Computed values

compound, symmetry, case, functional, remark, result, expt.
URhGa5, "P4/mmm, No. 123", -, r²SCAN, -, mean density of states in a window of roughly ±0.4 eV centred on E_F 0.707 states/eV per atom, -
η-Fe5Si3, -, -, HISS, -, mean density of states in a window of roughly ±0.4 eV centred on E_F 0.205 states/eV per atom; near-E_F spin polarization -10.35 %; largest local magnetic moment (spin contribution) 2.711 Bohr magnetons, "ordered moment 1.55 μB (Mn5Si3 type, for Fe, other of two inequivalent Fe sites)"
Cu4Te2S, "P2_1/m, No. 11", "neutral vacant Cu site (site 2 of 3), 28 atoms/cell", r²SCAN, -, mean density of states in a window of roughly ±0.4 eV centred on E_F 0.500 states/eV per atom, -
CuZn15, "P-6m2, No. 187", -, HSE06, -, mean density of states in a window of roughly ±0.4 eV centred on E_F 0.154 states/eV per atom, -
FeCo7Pt8, "C2/m, No. 12", -, PBEsol, -, mean density of states in a window of roughly ±0.4 eV centred on E_F 1.124 states/eV per atom; near-E_F spin polarization -52.64 %; largest local magnetic moment (spin contribution) 2.969 Bohr magnetons, -
WRu5Al4, "P4/mmm, No. 123", "neutral Ru-on-W antisite, 40 atoms/cell", PBEsol, -, mean density of states in a window of roughly ±0.4 eV centred on E_F 0.688 states/eV per atom, -
Mg3Y3PdAuCu, "P3, No. 143", "neutral Au self-interstitial, 27 atoms/cell", HSEsol, -, mean density of states in a window of roughly ±0.4 eV centred on E_F 0.592 states/eV per atom, -
Ga2Al3O8, "C2/m, No. 12", -, PBEsol, -, mean density of states in a window of roughly ±0.4 eV centred on E_F 0.385 states/eV per atom, -
Nb5Te4, I4/m, "Re substituting for Nb (12-fold site), 1 in 25", vdW-DF2, -, mean density of states in a window of roughly ±0.4 eV centred on E_F 0.553 states/eV per atom, -
Hf3ZrO, "Pm-3m, No. 221", -, r²SCAN, -, mean density of states in a window of roughly ±0.4 eV centred on E_F 0.677 states/eV per atom, -
PtCuAl6, "Pmmm, No. 47", "Zn dopant on an Al site (site 1 of 3), 1-in-24 replacement", TM, doubtful: the cell isn't fully relaxed, mean density of states in a window of roughly ±0.4 eV centred on E_F 0.371 states/eV per atom, -
Sc3AsS2, "C2/m, No. 12", -, BEEF-vdW, -, mean density of states in a window of roughly ±0.4 eV centred on E_F 0.489 states/eV per atom, -
HfTi5AlC3, "R3m, No. 160", "neutral Ti-on-Al antisite, 40 atoms/cell", SOGGA11, -, mean density of states in a window of roughly ±0.4 eV centred on E_F 0.632 states/eV per atom, -
WPt6In, "P4/mmm, No. 123", "neutral W-on-In antisite, 32 atoms/cell", r2SCAN+SOC, -, mean density of states in a window of roughly ±0.4 eV centred on E_F 0.741 states/eV per atom, -
ZrTaSn2Se8, "P2/m, No. 10", "neutral Zr self-interstitial, 36 atoms/cell", r2SCAN+D3(BJ)+SOC, -, mean density of states in a window of roughly ±0.4 eV centred on E_F 0.309 states/eV per atom, -
Sc4Ge2N, "I4/mmm, No. 139", -, SOGGA11, -, mean density of states in a window of roughly ±0.4 eV centred on E_F 0.646 states/eV per atom, -
Sc2CrC2, "C2/m, No. 12", "Ti dopant on a Sc site (4-fold site), 1-in-12 replacement", r²SCAN, -, mean density of states in a window of roughly ±0.4 eV centred on E_F 0.555 states/eV per atom, -
Ag3Al4, "R3, No. 146", "neutral Ag-on-Al antisite (site 1 of 2), 28 atoms/cell", HSE06, -, mean density of states in a window of roughly ±0.4 eV centred on E_F 0.281 states/eV per atom, -
YAu3, "Pmmn, No. 59", "Cu dopant on an Au site (site 1 of 2), 1-in-24 replacement", r2SCAN+SOC, -, mean density of states in a window of roughly ±0.4 eV centred on E_F 0.351 states/eV per atom, -
MnNi3, "P6_3/mmc, No. 194", "Cd dopant on a Mn site, 1-in-6 replacement", AM05, -, mean density of states in a window of roughly ±0.4 eV centred on E_F 1.291 states/eV per atom; near-E_F spin polarization -9.18 %; total spin moment per cell 26.18 Bohr magnetons; largest local magnetic moment (spin contribution) 3.252 Bohr magnetons, -
MoNi2Si2, "P4/mbm, No. 127", -, r2SCAN+rVV10, -, mean density of states in a window of roughly ±0.4 eV centred on E_F 0.206 states/eV per atom, -
Y3RhZn2, "P4/mmm, No. 123", "neutral vacant Y site (14-fold site), 24 atoms/cell", LDA, -, mean density of states in a window of roughly ±0.4 eV centred on E_F 0.717 states/eV per atom, -
FeCoSb4, "P2/m, No. 10", "neutral Fe-on-Co antisite, 24 atoms/cell", r²SCAN, -, mean density of states in a window of roughly ±0.4 eV centred on E_F 0.361 states/eV per atom; near-E_F spin polarization -40.42 %; total spin moment per cell 5.151 Bohr magnetons; largest local magnetic moment (spin contribution) 1.687 Bohr magnetons, -
CuAl2-type Ta2Ni, I4/mcm, "Ge substituting for Ni, 12.5% Ge", HSE06, -, mean density of states in a window of roughly ±0.4 eV centred on E_F 0.622 states/eV per atom, -
PrBi2O4I, P4/mmm, "neutral Bi-on-I antisite, 32-atom cell", MS0, -, mean density of states in a window of roughly ±0.4 eV centred on E_F 0.364 states/eV per atom; near-E_F spin polarization 69.08 %; total spin moment per cell 7.097 Bohr magnetons; largest local magnetic moment (spin contribution) 1.730 Bohr magnetons, -
La4Fe2AlGaC2, "I4/mmm, No. 139", -, rMS-RPBEl, -, mean density of states in a window of roughly ±0.4 eV centred on E_F 0.669 states/eV per atom; near-E_F spin polarization 1.32 %; largest local magnetic moment (spin contribution) 1.393 Bohr magnetons, -
Mg2Sc3Ag3, P-1, "neutral Ag-on-Mg antisite, 32-atom cell", WC, -, mean density of states in a window of roughly ±0.4 eV centred on E_F 0.875 states/eV per atom, -
PdFe6, "C2/m, No. 12", -, PBEsol, -, mean density of states in a window of roughly ±0.4 eV centred on E_F 0.934 states/eV per atom; near-E_F spin polarization -17.93 %; largest local magnetic moment (spin contribution) 2.613 Bohr magnetons, -
CuGeAsTe, R3m, "Si substituting for As, 1 in 7", r²SCAN, -, mean density of states in a window of roughly ±0.4 eV centred on E_F 0.251 states/eV per atom, -
NbSi2, "P3_112, No. 151", "neutral Nb-on-Si antisite, 27 atoms/cell", PBEsol, -, mean density of states in a window of roughly ±0.4 eV centred on E_F 0.361 states/eV per atom, -
Ta2AlC MAX phase, P63/mmc, "Au substituting for Al, 1 in 8", r²SCAN, -, mean density of states in a window of roughly ±0.4 eV centred on E_F 0.336 states/eV per atom, -
TiAl3-type Pd3In, -, "Au dopant on a Pd site (site 1 of 2), 1-in-24 replacement", r2SCAN+rVV10, -, mean density of states in a window of roughly ±0.4 eV centred on E_F 0.423 states/eV per atom, -